Simulation summary

N dangling bond backed by three Ga, with the N replaced by O, near the Al2SiO5/GaN(0001) interface, 1.3 Å into the GaN from interface 2, the N face, (000-1), of GaN against Al2SiO5 / hybrid DFT (HSE06) (remark: one site in one model; shallow levels aren't counted) / stable charge across the gap of GaN 0.00 e
gaseous GaH(NMe2)2, name: bis(dimethylamido)hydridogallium / binary-encounter-Bethe (BEB) theory on G0W0 levels//ωB97X-D3(BJ) (remark: not checked against measurements) / electron-impact ionization rate coefficient (Maxwellian electrons, kT = 2 eV) 7.6e-16 m³/s / electron-impact ionization rate coefficient (Maxwellian electrons, kT = 3 eV) 5.1e-15 m³/s / electron-impact ionization rate coefficient (Maxwellian electrons, kT = 5 eV) 3e-14 m³/s / electron-impact ionization rate coefficient (Maxwellian electrons, kT = 10 eV) 1.5e-13 m³/s
tellurobismuthite (Bi2Te3), cobalt substituting for bismuth / r2SCAN+rVV10 / distance from the Co atom to its nearest neighbour, Te (charge -1) 2.78 Å / displacement of the Co atom from the lattice site (charge -1) 0.17 Å / distance from the Co atom to its nearest neighbour, Te (charge -2) 2.65 Å / displacement of the Co atom from the lattice site (charge -2) 0.26 Å
amorphous multicomponent oxide with In, Ga and Zn cations in a mole ratio of 1:1:2, O atom (bonded to 4 Zn; 3.78 Å from the defect) at an O vacancy holding one H (charge +1; as H on metal; the missing O was bonded to 2 Ga and 1 Zn; nearest metals Ga at 1.8 Å, Zn at 2.2 Å, Ga at 2.9 Å, Zn at 3.1 Å and Zn at 3.2 Å) / LAK on r2SCAN geometries (remark: such values missed their lab check; a learned potential made the glass; includes a lasting rearrangement of the glass) / quadrupole coupling C_Q of ¹⁷O -2.32 MHz
Pd in Fm-3m, No. 225, interstitial helium atom, another low site, He next to 4 Pd, 1.61 Å from the nearest ideal Pd site / DFT (r2SCAN) (remark: run without spin, though r2SCAN would give the crystal moments; rough, from a coarse k-mesh) / relaxation volume 10.4 Å³
BN in F-43m, No. 216, pair made of a vacancy on the boron sublattice and an interstitial hydrogen atom, charge 0, spin 1, about C3v symmetry, nucleus: N with 1 H at 1.02 Å and 3 B at 1.55 Å, 2.76 Å from the atom with the most spin / PBEsol on HSE06 geometries / isotropic ¹⁴N hyperfine coupling a -1.53 MHz / axial ¹⁴N hyperfine coupling b (A∥ = a + 2b) -0.22 MHz / quadrupole coupling eQVzz/h of ¹⁴N 0.03 MHz / net spin on the atom (in its Voronoi cell) 0.008 electrons
beta-ZrF4 (-111), ligand transfer F* + TiCl4 → Cl* + TiFCl3, which hands Cl to a top Zr atom (originally bonded to 6 F), 1.80 nm² cell / RPBE//r2SCAN+rVV10 (remark: r2SCAN+rVV10 missed its lab check on barriers; a higher saddle may lie on the way) / activation barrier (from the adsorbed state) 0.09 eV / transition-state energy (relative to the separated reactants) 0.61 eV / reverse barrier (from the adsorbed products) -0.46 eV / overall barrier (largest rise from any state to a later one, desorption included) 1.06 eV
indium-doped GaP (F-43m) with a dopant concentration of 7.7×10²⁰ atoms/cm³ (3.12% of the gallium replaced), periodic array of neutral dopants, at the undoped r2SCAN lattice, no spin-orbit coupling / TASK on r2SCAN geometries (remark: not checked against measurements) / shift of the valence band edge on doping (aligned at the host's cores) 0.020 eV / spectral weight kept by the valence band edge 99 % / share of the valence band edge on In 1.2 % / shift of the conduction band edge on doping (aligned at the host's cores) 0.006 eV / spectral weight kept by the conduction band edge 99 % / share of the conduction band edge on In 1.6 %
melt-quenched amorphous InGaZnO4 (quench rate 3 K/ps), In atom (bonded to 5 O and 1 H; to 6 O without the defect; 1.96 Å from the defect) at an O vacancy with one H 4.4 Å away (charge +1; as H on metal; the missing O was bonded to 2 Ga and 1 Zn; the metals nearest to the vacant site are Ga at 1.8 Å, Ga at 2.0 Å, Zn at 2.7 Å, Zn at 2.9 Å and Zn at 3.2 Å) / DFT (r2SCAN) (remark: such values missed their lab check, which had only other elements; a learned potential made the glass) / quadrupole coupling C_Q of ¹¹⁵In -153 MHz / field-gradient asymmetry η 0.58
Ge(111), with one H on each top Ge atom, etch step (*Ge)GeH3 + HF(g) → *GeH + GeH3F(g) (HF breaking the last Ge-Ge back bond), 1.25 nm² cell / rev-vdW-DF2//r2SCAN+rVV10 (remark: r2SCAN+rVV10 missed its lab check on barriers) / activation barrier (from the adsorbed state) 1.64 eV / transition-state energy (relative to the separated reactants) 1.47 eV / reverse barrier (from the adsorbed products) 1.49 eV
amorphous In-Ga-Zn oxide (In:Ga:Zn = 1:3:6), H on metal at an O vacancy holding two H (charge 0) / LAK on r2SCAN geometries (remark: such values missed their lab check, which had only other elements; a learned potential made the glass; some sites include a lasting rearrangement of the glass) / size of the quadrupole coupling C_Q of ²H (mean over the 4 sites where it's bonded to 2 Zn) 0.061 MHz
P21/c-phase ZrO2 with an uncompensated oxygen-vacancy concentration of 1.56% of oxygen sites, clamped to the polar phase's (001) plane at +2% biaxial strain, in its own lowest orientation, Zr32O63 cell / HSE06 on r2SCAN+rVV10 geometries (remark: not checked against measurements) / energy relative to the polar Pca21 film -94.8 meV per formula unit